Simulation summary

Calculations on F on O's site next to Lu on Hf's site in monoclinic HfO2 (P21/c) (charge 0, on the O site with 3 Hf at 2.04 to 2.14 Å, atom: Hf with 6 O at 2.03 to 2.22 Å and 1 F at 2.11 Å, 2.1 Å from the defect) with r2SCAN ΔSCF (remark: such values missed their lab check, which had only other elements; the frozen core may make Hf's shifts 10 to 20% too large) yield an E_B(Hf 4f) − E_B(Hf 4f, perfect crystal) of 0.28 eV, an initial-state term of ΔE_B(Hf 4f) (defective minus perfect crystal) of 0.25 eV and a final-state relaxation contribution to the Hf 4f BE shift from the perfect-lattice value of 0.03 eV. Calculations on a Hf atom (bonded to 5 O at 1.97 to 2.22 Å; 2.3 Å from the defect's centre; 1.4 Å into the amorphous HfO2 from the SiO2/HfO2 interface nearest the channel's upper face) at an O vacancy (charge 0; 0.6 Å into the amorphous SiO2 from the SiO2/HfO2 interface nearest the channel's upper face) in a stack of HfO₂ on Si(110) with an interfacial SiO₂ layer with PBEsol ΔSCF on HSE06 geometries (remark: atoms' shifts narrowly missed their lab check; one small model of the interface; a final state kept from drawing electrons into an empty level; the frozen core made Hf's shifts 21% too large in test molecules) yield a Hf 4f core-level shift with respect to the mean binding energy in the interior of a-HfO₂ without the defect of 0.01 eV, a hafnium 4f chemical shift excluding final-state screening, referred to the average photoemission line inside the amorphous HfO₂ film without the defect of 0.21 eV and a Hf 4f final-state shift, referenced to the mean peak position in the interior of the pristine amorphous HfO₂ of -0.20 eV. Calculations on a complex of the N self-interstitial and a Hf substitutional on Al in AlN (charge -2, atom: Hf with 5 N at 2.07 to 2.12 Å, part of the defect) with HSE06 ΔSCF on r2SCAN geometries (remark: such values missed their lab check, which had only other elements; the frozen core may make Hf's shifts 10 to 20% too large) yield a Hf 4f core-level binding energy shift relative to substitutional Hf on the Al site in charge state +1 of -2.36 eV. With PBEsol ΔSCF on r2SCAN geometries, we obtain for a Hf atom (bonded to 5 O at 1.99 to 2.41 Å and 1 Mo at 3.44 Å; 2.0 Å from the defect's centre; 2.6 Å into the monoclinic HfO2(010) from the electrode's outer plane) at an O vacancy (1.7 Å into the monoclinic HfO2(010) from the electrode's outer plane) in a stack of m-HfO₂(010) between two Mo(110) contacts (5.6 extra O/nm²) (remark: atoms' shifts narrowly missed their lab check; one small model of the interface; without the defect, a final state screened by an electron from the metal, up to 1 eV under the poorly screened one; a final state screened by an electron from the metal, up to 1 eV under the poorly screened one; the frozen core made Hf's shifts 21% too large in test molecules) a change in the same atom's Hf 4f binding energy on introducing the defect of -0.10 eV, a Hf 4f initial-state shift referenced to the same atom without the defect of 0.09 eV and a final-state term of ΔE_B(Hf 4f) relative to the same atom in the defect-free model of -0.19 eV. With HSE06 ΔSCF, we obtain for a Hf atom (bonded to 7 O at 1.99 to 2.43 Å; 2.7 Å from the defect's centre; 1.0 Å into the amorphous HfO2 from the interface) at interstitial H (charge +1; 0.7 Å into the amorphous HfO2 from the interface) in a stack of a-HfO₂-coated a-Al₂O₃ (remark: atoms' shifts narrowly missed their lab check; one small model of the interface; includes a wider rearrangement of the stack; the frozen core made Hf's shifts 21% too large in test molecules) a Hf 4f core-level shift with respect to the mean binding energy in the interior of a-HfO₂ without the defect of 0.73 eV. With LAK ΔSCF on r2SCAN geometries, we obtain for a Hf atom (bonded to 5 O at 1.94 to 2.25 Å and 1 H at 2.21 Å; bonded to the added H; 3.0 Å into the monoclinic HfO2(010) from the electrode's outer plane) at H on O's site (2.0 Å into the monoclinic HfO2(010) from the electrode's outer plane) in a stack of monoclinic HfO₂(010) sandwiched between TiN(001) electrodes with an excess of 3.7 O atoms/nm² (remark: atoms' shifts narrowly missed their lab check; one small model of the interface; a final state screened by an electron from the metal, up to 1 eV under the poorly screened one; the frozen core made Hf's shifts 21% too large in test molecules) a change in the same atom's Hf 4f binding energy on introducing the defect of 0.00 eV. With r2SCAN ΔSCF, we obtain for a complex of a Ti substitutional on Hf and a N substitutional on O in ZrHfO₄ (Pc) (polar orthorhombic phase, Hf and Zr in alternate (001) planes, charge -1, on the O site with 2 Hf at 2.12 to 2.24 Å and 2 Zr at 2.15 to 2.26 Å, atom: Hf with 6 O at 2.08 to 2.27 Å and 1 N at 2.23 Å, 2.2 Å from the defect) (remark: such values missed their lab check, which had only other elements; the frozen core may make Hf's shifts 10 to 20% too large) an E_B(Hf 4f) − E_B(Hf 4f, perfect crystal) of -0.44 eV, an initial-state term of ΔE_B(Hf 4f) (defective minus perfect crystal) of -0.36 eV and a final-state relaxation contribution to the Hf 4f BE shift from the perfect-lattice value of -0.08 eV. With HSE06 ΔSCF, we obtain for a Hf atom (bonded to 6 O at 1.94 to 2.68 Å; 3.2 Å from the defect's centre; 4.7 Å into the amorphous HfO2 from the interface) at an O vacancy (charge 0; 5.5 Å into the amorphous HfO2 from the interface) in a stack of amorphous HfO2 on amorphous In3GaZn2O8 (remark: atoms' shifts narrowly missed their lab check; one small model of the interface; the frozen core made Hf's shifts 21% too large in test molecules) a change in the same atom's Hf 4f binding energy on introducing the defect of -0.31 eV. With HSE06 ΔSCF, we obtain for a Hf atom (bonded to 7 O at 1.96 to 2.40 Å; bonded to the added O; 0.1 Å into the amorphous SiO2 from the interface) at interstitial O (charge -2; 1.4 Å into the amorphous SiO2 from the interface) in a stack of amorphous HfO2 on amorphous SiO2 (remark: atoms' shifts narrowly missed their lab check; one small model of the interface; includes a wider rearrangement of the stack; the frozen core made Hf's shifts 21% too large in test molecules; includes this model's interface dipole) a Hf 4f core-level shift with respect to the mean binding energy in the interior of a-HfO₂ without the defect of 0.11 eV. Calculations on a Hf atom (bonded to 6 O at 2.05 to 2.23 Å; 2.4 Å from the defect's centre; 5.6 Å into the amorphous HfO2 from the interface) at an O vacancy (charge +2; 6.2 Å into the amorphous HfO2 from the interface) in a stack of non-crystalline HfO₂ on top of a single WS₂ monolayer with HSE06 ΔSCF on HSE06+D3(BJ) geometries (remark: atoms' shifts narrowly missed their lab check; one small model of the interface; includes a wider rearrangement of the stack; the frozen core made Hf's shifts 21% too large in test molecules) yield a Hf 4f core-level shift with respect to the mean binding energy in the interior of a-HfO₂ without the defect of 1.00 eV. Calculations on a complex of a Hf substitutional on Al and a C substitutional on Al in sapphire (Al₂O₃) (charge +2, atom: Hf with 6 O at 2.02 to 2.06 Å, part of the defect) with r2SCAN ΔSCF (remark: such values missed their lab check, which had only other elements; the frozen core may make Hf's shifts 10 to 20% too large) yield a Hf 4f core-level binding energy shift relative to substitutional Hf on the Al site in charge state +1 of -0.44 eV, a Hf 4f BE shift due to initial-state effects, relative to the Hf-on-Al defect at q = +1 of -0.48 eV and a final-state contribution to the Hf 4f core-level shift relative to Hf on the Al site in charge state +1 of 0.04 eV. With HSE06 ΔSCF on r2SCAN geometries, we obtain for a complex of a Hf substitutional on La and a Ge substitutional on La in hexagonal La₂O₃ (P-3m1) (charge +2, atom: Hf with 6 O at 2.09 to 2.17 Å, part of the defect) (remark: such values missed their lab check, which had only other elements; the frozen core may make Hf's shifts 10 to 20% too large) a Hf 4f core-level binding energy shift relative to substitutional Hf on the La site in charge state +1 of 0.15 eV. With LAK ΔSCF on r2SCAN geometries, we obtain for a Hf atom (bonded to 6 O at 2.05 to 2.18 Å and 1 H at 2.21 Å; bonded to the added H; 2.8 Å into the monoclinic HfO2(010) from the electrode's outer plane) at H on O's site (1.8 Å into the monoclinic HfO2(010) from the electrode's outer plane) in a stack of monoclinic HfO2(010) between W(110) electrodes with 5.6 more O per nm² (remark: atoms' shifts narrowly missed their lab check; one small model of the interface; includes a wider rearrangement of the stack; a final state screened by an electron from the metal, up to 1 eV under the poorly screened one; the shift's zero is unsure by a few tenths of an eV; the frozen core made Hf's shifts 21% too large in test molecules) a Hf 4f core-level binding-energy shift ΔE_B from the mean peak position 3 to 5.5 Å from the metal in monoclinic HfO₂(010) with the defect absent of -0.64 eV. With r2SCAN ΔSCF on HSE06 geometries, we obtain for a Hf atom (bonded to 8 O at 1.99 to 2.49 Å; 2.0 Å from the defect's centre; 5.3 Å into the amorphous HfO2 from the interface) at an O vacancy (charge +2; 3.7 Å into the amorphous HfO2 from the interface) in a stack of a-HfO₂-coated a-InGaZnO₄ (remark: atoms' shifts narrowly missed their lab check; one small model of the interface; includes a wider rearrangement of the stack; the frozen core made Hf's shifts 21% too large in test molecules) a change in the same atom's Hf 4f binding energy on introducing the defect of 0.67 eV. With PBEsol ΔSCF on HSE06 geometries, we obtain for a Hf atom (bonded to 6 O at 1.94 to 2.54 Å and 1 H at 2.10 Å; bonded to the added H; 1.3 Å into the orthorhombic Hf0.5Zr0.5O2 from the interface) at an O vacancy with added H (charge -1; 0.3 Å into the amorphous SiO2 from the interface) in a stack of o-Hf₀.₅Zr₀.₅O₂(100)/a-SiO₂ heterostructure (remark: atoms' shifts narrowly missed their lab check; one small model of the interface; the alloy is an ordered stand-in; atoms move off their sites; the frozen core made Hf's shifts 21% too large in test molecules) a change in the same atom's Hf 4f binding energy on introducing the defect of -0.63 eV, a Hf 4f initial-state shift referenced to the same atom without the defect of -0.38 eV and a final-state term of ΔE_B(Hf 4f) relative to the same atom in the defect-free model of -0.25 eV. Calculations on a complex of a Hf substitutional on In and an Al substitutional on In in bixbyite In₂O₃ (charge +1, on the In site with 6 O at 2.18 Å and the In site with 6 O at 2.13 to 2.23 Å, atom: Hf with 6 O at 2.05 to 2.18 Å, part of the defect) with HSE06 ΔSCF on r2SCAN geometries (remark: such values missed their lab check, which had only other elements; the frozen core may make Hf's shifts 10 to 20% too large) yield a Hf 4f core-level binding energy shift relative to substitutional Hf on the In site in charge state +1 of -0.02 eV.